Calculated properties

Task: estimate the RPBE//r2SCAN+rVV10 result for a neutral Ge atom on Si's site in clean Si(001)-2×1, calculated in a cell of four dimers (simulation cell of area 1.18 nm²) (remark: r2SCAN+rVV10 missed its lab check).
Answer: segregation energy from the ninth atomic layer to the sixth atomic layer (negative if favourable) 0.00 eV